crystal	system	theory	remark	result
beta-Si3N4 (0001) (clean surface)	N atom (bonded to 2 C and Hf, and to Si of the surface; one of 3 alike) of intact adsorbed Hf(NEtMe)4, θ = 0.67 nm⁻²	r²SCAN ΔSCF on r²SCAN+rVV10 geometries	not checked against measurements; the surface is metastable, as it has a lower form; partly dissociated, with a bond stretched by over 18%	N 1s binding energy shift vs. N bound to 2 C and Hf in gaseous TEMAH 1.78 eV; N 1s core-level shift in the initial-state approximation, referenced to N bonded to 2 C and one Hf in the free Hf(NEtMe)4 molecule 2.76 eV; contribution of final-state effects to the N 1s XPS shift relative to nitrogen bonded to 2 C and Hf in gaseous tetrakis(ethylmethylamido)hafnium -0.98 eV
hydroxylated α-Al2O3(0001) slab carrying 15.3 bridging OH groups per square nanometer of surface	N atom (in a molecule with no bond to the surface; bonded to 2 C and Si; accepting an H bond from O) of intact adsorbed SiMe3(NMe2), θ = 0.73 nm⁻²	r²SCAN ΔSCF on r²SCAN+rVV10 geometries	not checked against measurements	binding-energy offset of the N 1s XPS peak from that of N bonded to 2 C and one Si in gas-phase N-(trimethylsilyl)dimethylamine -0.51 eV; N 1s XPS binding energy shift due to initial-state effects, relative to N attached to 2 C and Si in N-(trimethylsilyl)dimethylamine (TMSDMA) vapor 0.37 eV; core-hole screening contribution to the N 1s BE shift with respect to N bonded to 2 C and one Si in the free Me3SiNMe2 molecule -0.88 eV
(001)-oriented monoclinic HfO2 after surface hydroxylation (7.6 × 10¹⁴ OH/cm² in bridging sites)	N atom (in C11H24N3Zr; bonded to H, 2 C and Zr; donating an H bond to O) of reacted ZrCp(NMe2)3 (turned into C11H24N3Zr (with H from the slab, on Hf and O)), θ = 0.95 nm⁻²	r²SCAN ΔSCF on r²SCAN+rVV10 geometries	not checked against measurements; other products may be lower	ΔBE N 1s vs. isolated ZrCp(NMe2)3 molecule (N bonded to 2 C and Zr, 3-atom average) 2.34 eV; initial-state part of the N 1s shift (relative to N bonded to 2 C and Zr in gaseous ZrCp(NMe2)3, a mean over 3 such atoms) 2.61 eV; final-state (screening) part of the N 1s shift (relative to N bonded to 2 C and Zr in gaseous ZrCp(NMe2)3, a mean over 3 such atoms) -0.27 eV
Si3N4/Al0.25Ga0.75N stack with interfaces on the polar Al0.25Ga0.75N faces	N atom (bonded to 3 Si at 1.73 to 1.88 Å; 3.5 Å from the defect's centre; 3.7 Å into the amorphous Si3N4 from the interface at the metal face (0001) of Al0.25Ga0.75N) at an N vacancy (charge -1; 5.3 Å into the amorphous Si3N4 from the interface at the N face (000-1) of Al0.25Ga0.75N) in a stack	r²SCAN ΔSCF on HSE06 geometries	atoms' shifts narrowly missed their lab check; one small model of the interface; includes this model's interface dipole	N 1s BE shift (reference: mean line position inside defect-free Al0.25Ga0.75N) -0.42 eV